Calculated properties

r2SCAN+rVV10//rev-vdW-DF2 gives *CH3C → *CH2C + *H on the Al/Ni-terminated NiAl(110) facet (remark: the same calculation in rev-vdW-DF2 missed its lab check) an activation energy from the adsorbed reactant of 0.77 eV.

RPBE//rev-vdW-DF2 predicts that F atom transfer from adsorbed NbF5 to the Si-terminated NbSi2(10-12) surface, leaving NbF4* (remark: the reactant is unbound in this method, so this means little; the top lies below the separated reactants or products) has an activation energy from the adsorbed reactant of -0.03 eV.

rev-vdW-DF2 gives the HBr(a) → Br(a) + H(a) dissociation step on the Si-terminated (112) facet of tetragonal MoSi2 (remark: this method missed its lab check) an activation energy from the adsorbed reactant of 0.05 eV and a TS energy vs. gas-phase reactant of -0.26 eV.

RPBE//rev-vdW-DF2 predicts that the reaction cyclo[CH2CH2CH2CH2CH2CH]* → cyclo[CH2CH2CH2CH2CHCH]* + H* on Al-terminated Al3Ti(110) has an activation energy from the adsorbed reactant of 1.36 eV.

RPBE//rev-vdW-DF2 gives the reaction Mo(Cp)* → Mo(cyclo[CCHCHCHCH])* + H* on Mo/N-terminated β-Mo2N(001) an activation energy from the adsorbed reactant of 1.10 eV.

optB88-vdW//rev-vdW-DF2 gives the conversion of the adsorbed acetylacetonate complex Al(acac)Cl to Al(acac)* and Cl* on Al3Sc(111) terminated by a mixed aluminum–scandium layer (acac: acetylacetonate) (remark: the same calculation in rev-vdW-DF2 missed its lab check; an earlier saddle may be higher) an activation energy from the adsorbed reactant of 0.35 eV.

optB88-vdW//rev-vdW-DF2 predicts that the reaction Me-amd* → CH3NC(CH2)NCH3* + H* on Ru(10-11) (Me-amd: N,N'-dimethylacetamidinate) (remark: the same calculation in rev-vdW-DF2 missed its lab check) has an activation energy from the adsorbed reactant of 0.76 eV.

rev-vdW-DF2 predicts that the reaction Al(CH3CH(CH2)CH3)* → Al* + CH3CH(CH2)CH3* on Al-terminated θ-CuAl2(001) (remark: this method missed its lab check; the saddle has no imaginary mode on a rigid slab) has an activation energy from the adsorbed reactant of 0.36 eV.

r2SCAN+rVV10//rev-vdW-DF2 predicts that the decomposition of surface-bound CHOH to surface-bound COH and hydrogen adatom on Mo(111) (remark: the same calculation in rev-vdW-DF2 missed its lab check) has an activation energy from the adsorbed reactant of 0.33 eV.

r2SCAN+rVV10//rev-vdW-DF2 predicts that the reaction CHCF* → CCF* + H* on Ir(111) (remark: the same calculation in rev-vdW-DF2 missed its lab check) has an activation energy from the adsorbed reactant of 1.49 eV and a TS energy vs. gas-phase reactant of -2.62 eV.

r2SCAN+rVV10//rev-vdW-DF2 gives *SiH3Cl → *SiH3 + *Cl on the Co/Si-terminated CoSi(100) facet (remark: the same calculation in rev-vdW-DF2 missed its lab check; it probably has a faster way to split; the slab's lower magnetic state isn't used) an activation energy from the adsorbed reactant of 0.44 eV and a TS energy vs. gas-phase reactant of -1.34 eV.

optB88-vdW//rev-vdW-DF2 predicts that PH* → H* + P* on Ru/Si-terminated CsCl-type RuSi(110) (remark: the same calculation in rev-vdW-DF2 missed its lab check) has an activation energy from the adsorbed reactant of 0.02 eV.

optB88-vdW//rev-vdW-DF2 gives the reaction C2* → 2 C* on N/Ti-terminated TiN(100) (remark: the same calculation in rev-vdW-DF2 missed its lab check) an activation energy from the adsorbed reactant of 1.72 eV.

optB88-vdW//rev-vdW-DF2 gives the reaction CF3C(O)CC(O)CF2O* → CF3C(O)CC(O)CFO* + F* on Cu(111) (remark: the same calculation in rev-vdW-DF2 missed its lab check) an activation energy from the adsorbed reactant of 0.24 eV.

RPBE//rev-vdW-DF2 gives NH* → H* + N* on NH-precovered Rh(111) (6.0 NH/nm²) (lateral cell area: 1.01 nm²) (remark: the layer rearranges into a higher form than its reference, and a lower one may exist) an activation energy from the adsorbed reactant of 1.18 eV, a reverse reaction barrier with respect to separately adsorbed products of 1.07 eV and a change in transition-state energy from the clean surface, with both energies relative to the gas of 0.69 eV.

optB88-vdW//rev-vdW-DF2 predicts that the reaction Ni(CH3N(CH2)CH2CH(CH3)O)(dmap)* → Ni(dmap)* + CH3N(CH2)CH2CH(CH3)O* on Ni-terminated δ-Ni2Si(100) (axes b < a < c) (dmap: 1-dimethylamino-2-propoxide) (remark: the same calculation in rev-vdW-DF2 missed its lab check; the saddle has no imaginary mode on a rigid slab) has an activation energy from the adsorbed reactant of 0.71 eV.

optB88-vdW//rev-vdW-DF2 predicts that the reaction NH* → H* + N* on Si/Ti-terminated C54-TiSi2(131) (axes a < b < c) (remark: the same calculation in rev-vdW-DF2 missed its lab check) has an activation energy from the adsorbed reactant of 1.64 eV.

rev-vdW-DF2 gives HCN_ad → CN_ad + H_ad on the (010) facet of ScSi terminated by both Sc and Si (axis lengths c < a < b) (remark: this method missed its lab check; the program warned about an electronic state) an activation energy from the adsorbed reactant of 0.55 eV and a TS energy vs. gas-phase reactant of -1.23 eV.

rev-vdW-DF2 predicts that the reaction Ta((CH3)3CN)(N(CH3)2)2* → Ta((CH3)3CN)(N(CH3)2)* + N(CH3)2* on Al-terminated Al3Ta(110) (remark: this method missed its lab check) has an activation energy from the adsorbed reactant of 0.68 eV.

rev-vdW-DF2 predicts that *AlH2F → *AlH2 + *F on the Al/Rh-terminated RhAl(110) facet (remark: this method missed its lab check; the saddle has no imaginary mode on a rigid slab) has an activation energy from the adsorbed reactant of 1.38 eV and a TS energy vs. gas-phase reactant of -1.69 eV.

rev-vdW-DF2 predicts that the dissociation step SiF(a) → F(a) + Si(a) on PtSi(011) (Si-terminated, b < a < c) (remark: this method missed its lab check) has an activation energy from the adsorbed reactant of 0.78 eV.

rev-vdW-DF2 predicts that the reaction CO* → C* + O* on Si-terminated tetragonal WSi2(112) (remark: this method missed its lab check; the surface itself rearranges) has an activation energy from the adsorbed reactant of 0.88 eV and a TS energy vs. gas-phase reactant of 0.03 eV.

r2SCAN+rVV10//rev-vdW-DF2 predicts that the surface reaction SiCl2N(C(CH3)(NCH3))(CH3)(ads) → Me-amd(ads) + SiCl2(ads) on CoSi2(111) (Si termination) (Me-amd: N,N'-dimethylacetamidinate) (remark: the same calculation in rev-vdW-DF2 missed its lab check) has an activation energy from the adsorbed reactant of 0.70 eV.

r2SCAN+rVV10//rev-vdW-DF2 gives the reaction Co(CO)(NO)* → Co(CO)* + NO* on Al/Co-terminated CoAl(110) (remark: the same calculation in rev-vdW-DF2 missed its lab check; the energy of spin polarization is rev-vdW-DF2's; the saddle has no imaginary mode on a rigid slab; may be too high, as its change with spin is borrowed; the slab's lower magnetic state isn't used) an activation energy from the adsorbed reactant of 0.63 eV.

r2SCAN+rVV10//rev-vdW-DF2 predicts that scission of surface-bound CH2CO into surface-bound CH2 and CO on W(110) (remark: the same calculation in rev-vdW-DF2 missed its lab check) has an activation energy from the adsorbed reactant of 0.67 eV and a TS energy vs. gas-phase reactant of -2.64 eV.

optB88-vdW//rev-vdW-DF2 predicts that the reaction SiN(CH3)2* → N(CH3)2* + Si* on Si-terminated TiSi(210) (axes b < c < a) (remark: the same calculation in rev-vdW-DF2 missed its lab check) has an activation energy from the adsorbed reactant of 0.84 eV.

RPBE//rev-vdW-DF2 gives the reaction Ti(cyclo[CCHCHCHCH])Cl3* → TiCl3* + cyclo[CCHCHCHCH]* on Al-terminated γ-TiAl(110) (remark: the top lies below the separated reactants or products) an activation energy from the adsorbed reactant of 0.49 eV.

optB88-vdW//rev-vdW-DF2 gives *CH3CH2CH2C → *CH3CH2CHC + *H on the Ni/Si-terminated NiSi(111) facet (remark: the same calculation in rev-vdW-DF2 missed its lab check) an activation energy from the adsorbed reactant of 0.75 eV.

rev-vdW-DF2 gives the reaction Ta(NH3)F* → Ta(NH2)F* + H* on N-terminated ε-TaN(10-11) (remark: this method missed its lab check) an activation energy from the adsorbed reactant of 0.54 eV.